Computed values

[rev-vdW-DF2] Zr2SSeTe2 [P3m1]: density of states within about 0.2 eV of the Fermi energy = 0.248 states/eV per atom, Voigt–Reuss–Hill shear modulus = 20.31 GPa, modulus of elasticity (Hill average) = 50.02 GPa, elastic stiffness coefficient c11 = 88.72 GPa, elastic stiffness coefficient c12 = 20.02 GPa, elastic stiffness coefficient c13 = 11.53 GPa
[HSE06+BSE] rock salt SrSe [Fm-3m], -1.2% (001) biaxial strain: EB of the lowest-lying direct exciton = 0.289 eV, optical gap (lowest bright exciton) = 3.348 eV, refractive index at 589 nm including excitonic effects = 2.504; vs lab value: unstrained SrSe (Fm-3m): refractive index = 2.22 (at 589 nm)
[rMS-RPBEl] Mo3Te5Se [R3] (remark: doubtful: it includes the strain energy of another functional's geometry): formation enthalpy = -0.21 eV/atom
[DFT-HSE06] Sc3PdN [I4/mcm], on the lattice of Sc3PdO: density of states within about 0.2 eV of the Fermi energy = 0.710 states/eV per atom
[MACE-MPA-0 (machine-learned potential)] NaCa2AlS4 [I-42m]: lowest zone-centre optic mode frequency (negative when imaginary) = 85.68 cm⁻¹
[DFT-PBEsol] AgBO2 [C2/m]: volume per atom = 12.3 A^3/atom
[optPBE-vdW] In3AlN2SbP [Cm]: volume per atom = 21.6 A^3/atom
[DFT-r2SCAN] stannite Cu2CdGeSe4, -0.8% [100] uniaxial strain: E(ε) − E(0) = 0.198 meV per atom, tension-positive uniaxial stress = -0.341 GPa
[AM05] In2PdNi [P4/mmm]: density of states within about 0.2 eV of the Fermi energy = 0.413 states/eV per atom, average Fermi velocity = 8.027 10⁵ m/s, Voigt–Reuss–Hill shear modulus = 39.28 GPa, modulus of elasticity (Hill average) = 107.6 GPa, elastic stiffness coefficient c11 = 210.6 GPa, elastic stiffness coefficient c12 = 72.76 GPa
[DFT-PBEsol] LiCuGa2S4 [I-42m]: formation enthalpy = -0.82 eV/atom
[DFT-HSE06] Fe2Ga [I4/mcm]: volume per atom = 13.8 A^3/atom
[PET-OMat-S (machine-learned potential)] SnSi7 [Cm], -0.8% biaxial strain in the (001) plane: E(ε) − E(0) = 1.448 meV per atom, mean in-plane normal stress in the tension-positive convention = -1.292 GPa
[DFT-r2SCAN] CoPtAl2 [P21]: formation enthalpy = -0.75 eV/atom
[DFT-r2SCAN] NbTiN2 [Pmc21]: electron-phonon resistivity at 300 K = 55.3 uOhm cm
[DFT-r2SCAN] TiCoRuCu [F-43m]: density of states within about 0.2 eV of the Fermi energy = 0.969 states/eV per atom, average Fermi velocity = 2.360 10⁵ m/s, DOS spin polarization near EF = -65.56 %, maximum atom-resolved spin moment = 1.444 Bohr magnetons
[DFT-PBEsol] Al2Ir [C2/m]: lowest zone-centre optic mode frequency (negative when imaginary) = 62.41 cm⁻¹, λe-ph = 0.585, 300 K electron mean free path = 5.184 nm